Calculated properties

Cu3Ti (Fm-3m); DFT-HSE06; elastic constant C44: 83.48 GPa; Poisson's ratio (Hill average): 0.382
AlAgCl4 (I-4); PET-OMAD-S+D3(BJ) (machine-learned potential) (remark: doubtful: it relaxed to a cell whose proportions differ from the given one's by over 8%); elastic constant C44: 6.45 GPa; Poisson's ratio (Hill average): 0.357; longitudinal speed of sound in a polycrystal: 2.528 km/s; transverse speed of sound in a polycrystal: 1.192 km/s; elastic Debye temperature: 136.6 K